Simulation summary

crystal, symmetry, case, theory, result
LiMg₂Ni₂Sb₂, R3m, -, PBEsol, average volume per atom 16.4 Å³ per atom
Sr₂SF₂, P3̄m1, -, r²SCAN, mass per unit volume 3.94 g/cm^3; energy relative to competing phases 27 meV/atom; E_coh per atom 5.16 eV/atom
BaMn2P2, I4/mmm, -, r2SCAN+rVV10, CBM effective mass 0.33 m_e
YPd₂Ga, Pnma, -, "a learned potential, at 300 K with vibrations, on a structure that the potential relaxed and DFT didn't", volume at 300 K from a machine-learned potential including vibrational effects 18.07 Å³ per atom
Li₂CaTeI₂, R3m, -, "r2SCAN+rVV10 with independent particles and HSE06's gap, at long wavelengths", static birefringence Δn (IPA) 0.026; independent-particle refractive index in the long-wavelength limit 2.02
C15 CaAl2, Fd-3m, -, r²SCAN, "α_sol (flat surface) 33 %; plasmonic figure of merit −ε′/ε″ at 250 nm 1.39; reflectance at 250 nm 68 %; T_vis (daylight, 10 nm thick film) 29 %; polarised reflectance contrast ΔR at 250 nm 0 points"
CsTa(PO₄)₂, P3̄, gap: G0W0, "the Bethe-Salpeter equation (on r2SCAN's bands, from G0W0's gap)", calculated excitation energy of the lowest bright exciton (using the G0W0 quasiparticle gap) 5.48 eV
HfCrSi, Pnma, -, r²SCAN, max. atomic moment 2.52 Bohr magnetons; saturation magnetization 0.00 T; abs((N_↑ − N_↓)/(N_↑ + N_↓)) at EF 0.0 %; energy gain of the FM state over the most stable alternative spin configuration -220 meV per magnetic atom
LiSrInN₂, P2/m, -, r²SCAN, mass per unit volume 5.37 g/cm^3; energy relative to competing phases 55 meV/atom; E_coh per atom 3.58 eV/atom
LuTiB₄, P6/mmm, -, r²SCAN, E_f -0.93 eV/atom
K₂RhGaH₆, Fm3̄m, -, HSE06, average volume per atom 12.8 Å³ per atom
GaTeI, P21/c, -, G0W0 from r2SCAN (with r2SCAN's spin-orbit coupling added), calculated Eg^dir (G0W0+SOC) 2.39 eV; calculated energy difference between the lowest direct and fundamental quasiparticle gaps (G₀W₀ including spin–orbit coupling) 0.00 eV
SrNiPdAs₂, I4/mmm, -, r2SCAN+rVV10, E_f -0.83 eV/atom
Na₂CS₃, C2/c, -, r2SCAN+rVV10, E_f -0.50 eV/atom
Na₅Li₄Ta₃S₁₂, Pmn2₁, -, r²SCAN, E_f -1.35 eV/atom
ZrNI, R-3m, temperature: 300, Boltzmann equation in r2SCAN+rVV10, BTE-calculated mean phonon thermal conductivity κph at 300 K using the r²SCAN functional 11.35 W/mK